r2SCAN+rVV10 run on Si₀.₅Ge₀.₅(100)-(2×1) slab with one H adsorbed on each atom of the surface dimers, reaction Si-H* + PH2(tBu) → Si-PH(tBu)* + H2 (PH2(tBu) = (tert-butyl)phosphine), 1.22 nm² supercell (remark: one random arrangement of the alloy) finished: P-Si distance of the bond formed in the reaction, in the product geometry = 2.27 Å